compound & case & theory & remark & result \\
\hline
amorphous ternary oxide containing gallium and zinc in a mole ratio of 5 to 1 & O atom (bonded to 3 Ga; 2.66 Å from the defect) at an O vacancy holding two H (charge 0; as two H on metals; the missing O was bonded to 2 Ga and 1 Zn; nearest metals Ga at 1.7 Å, Ga at 1.9 Å, Zn at 2.0 Å, Ga at 3.0 Å and Ga at 3.2 Å) & r²SCAN & such values missed their lab check; a learned potential made the glass & C_Q (e²qQ/h) of ¹⁷O 5.93 MHz; asymmetry parameter of the nuclear quadrupole interaction 0.33 \\
the reaction SiI2CH3* → CH3* + SiI2* on Mo/Si-terminated tetragonal MoSi2(110) & - & optB88-vdW//rev-vdW-DF2 & not checked against measurements & reaction energy at infinite separation of the adsorbed species 0.78 eV \\